First-principles data

Q: What does mBJ give for strontium metaniobate (SrNb<sub>2</sub>O<sub>6</sub>) (space group P-31m) (-2.4% biaxial strain in the (0001) plane, other dimensions held) (remark: doubtful)?
A: The conduction-band effective mass is 1.91 m0.

Q: What does r2SCAN+D3(BJ) give for iodine(III) fluoride (IF<sub>3</sub>) (space group P-1)?
A: The conduction-band effective mass is 1.81 m0.

Q: What does HSE06+D3 give for N (space group P63/mmc)?
A: The conduction-band effective mass is 1.60 m0.

Q: What does TASK give for Ba<sub>5</sub>Bi<sub>2</sub>OSe (space group P4/mmm) (on the lattice of Ba5Bi2OTe)?
A: The conduction-band effective mass is 0.32 m0.

Task: estimate the rev-vdW-DF2 result for auric bromide (AuBr<sub>3</sub>) (space group P2<sub>1</sub>/c).
Answer: conduction-band effective mass 0.97 m0

Q: What does r2SCAN+rVV10 give for HfPt<sub>2</sub>Se<sub>3</sub>Te<sub>3</sub> (space group Cm) (remark: doubtful: the gap is so narrow that the bands may be inverted)?
A: The conduction-band effective mass is 0.35 m0.

Experiment gives PbS (Fm-3m) an electron mass of 0.1 m_e.
Q: What does r2SCAN+rVV10 give for PbS (space group R3m)?
A: The conduction-band effective mass is 0.88 m0.

Q: What does mTASK give for TeSe<sub>3</sub>O (space group P1) (+1.5% uniaxial strain along [010])?
A: The conduction-band effective mass is 1.07 m0.

Task: estimate the DFT-PBEsol result for Mg<sub>7</sub>Se<sub>5</sub>Te<sub>2</sub> (space group R3m) (+1% uniaxial strain along [11-20]).
Answer: conduction-band effective mass 0.18 m0

Task: estimate the DFT-PBEsol result for ordered MgSi<sub>0.5</sub>Ge<sub>0.5</sub>O<sub>3</sub> (space group P1) (-1.5% uniaxial strain along [001]) (remark: doubtful: it relaxed to a cell whose proportions differ from the given one's by over 8%).
Answer: conduction-band effective mass 0.38 m0

Q: What does DFT-PBEsol give for MgLa<sub>2</sub>SiO<sub>6</sub> (space group R-3) (-3.6% biaxial strain in the (0001) plane)?
A: The conduction-band effective mass is 0.60 m0.

Task: estimate the DFT-r2SCAN result for MgPb<sub>4</sub>SSe<sub>4</sub> (space group I4/m) (+1% biaxial strain in the (001) plane, other dimensions held).
Answer: conduction-band effective mass 0.23 m0